Calculated properties

At the PBEsol+DMFT level, the (1 0 0) facet of SrCrNiP2 (strontium chromium nickel phosphide) (I-4m2) (film thickness 11.4 Å) shows a calculated E_g of 0.0 eV.
At the r²SCAN level, the (010) surface of HfIrAl2 (Cmcm) (9.6 Å film) shows a near-Fermi-level density of states (DOS, window half-width ≈ 0.2 eV) of 0.434 states/eV per atom.
At the r²SCAN level, α-tungsten diphosphide shows a near-Fermi-level density of states (DOS, window half-width ≈ 0.4 eV) of 0.299 states/eV per atom.
At the HSE level, the (1 0 0) facet of CsGdTe4 (cesium gadolinium telluride) (P4/nbm) (film thickness 10.2 Å) shows an electron affinity (EA) of 3.4 eV.
At the r²SCAN level, intermetallic V3Au2 (I4/mmm) shows an a-axis lattice constant of 3.080 angstrom and a c lattice constant of 15.64 angstrom.
At the TASK level, a nanosheet of MoSeTe (Imm2) (1-layer slab) shows an electron affinity (EA) of 3.6 eV.
At the HSEsol level, a neutral Nb_Mg center in intermetallic MgNb2Ir3 (P4/mmm) (supercell of 24 atoms) shows a near-Fermi-level density of states (DOS, window half-width ≈ 0.4 eV) of 0.578 states/eV per atom.
At the HSE level, alpha-germanium nitride shows a calculated maximum bandgap in the neighbourhood of the Fermi energy of 3.861 eV and a calculated electronic gap between occupied and empty levels of 3.861 eV.
At the HSE level, a Cr_Ta center in tantalum pentoxide (Ta2O5) (Pmmn) (doped with 12.5% chromium) shows an a-axis lattice constant of 3.817 angstrom, a unit-cell parameter b of 12.75 angstrom, a c lattice constant of 3.888 angstrom, a doped-site bond distance d_avg, averaged over the 6 nearest neighbours of 1.878 angstrom and a relative change in mean atomic volume of -1.867 %.
At the GGA-PBEsol level, the intermetallic Mo2Ru3Ni(11-20) surface (P-6m2) (film thickness 8.2 Å) shows a total magnetic moment per atom of 0.1 μ_B/atom.
According to HSEsol, a film, in (110) orientation, of SrTcO3 (strontium technetium oxide) (about 10 Å thick, orientation given in the ordered crystal's axes, with selenium in place of the outermost oxygen) has a calculated E_g of 0.9 eV.
At the DD-RSH-CAM level, a neutral Va_Ag center in NaAgV2O4F4 (P2/c) (supercell of 48 atoms) shows a calculated maximum bandgap in the neighbourhood of the Fermi energy of 2.737 eV, a calculated electronic gap between occupied and empty levels of 0.893 eV, a M_tot per cell of 1 μB and a highest spin magnetic moment among all atomic sites of 0.341 μB.